PBEsol + dilute-defect thermodynamics gives ScSi (scandium monosilicide) (Cmcm) (0.2 at.% excess Sc) (remark: the same calculation in r2SCAN missed its lab check on diffusion in compounds) an Ea^eff (V_Sc, a axis, 300 °C), formation + migration of 6.23 eV, a Q_eff ∥ a (300 °C, Sc antisite-vacancy pair, formation + migration) of 3.36 eV, a total effective diffusion barrier (formation + migration) for Sc_i along [100] at 300 °C of 4.54 eV and a total effective diffusion barrier (formation + migration) for Si_i along [100] at 300 °C of 6.30 eV.